Simulation summary

G0W0@ωB97X-D3(BJ)//ωB97X-D3(BJ) run on gaseous Me2NNH2, name: 1,1-dimethylhydrazine (remark: not checked against measurements) finished: binding energy of occupied level 10 (counted from the highest, with levels of like energy grouped) = 20.4 eV, binding energy of occupied level 11 (counted from the highest, with levels of like energy grouped) = 23.1 eV, binding energy of occupied level 12 (counted from the highest, with levels of like energy grouped) = 25.6 eV, binding energy of occupied level 13 (counted from the highest, with levels of like energy grouped) = 30.2 eV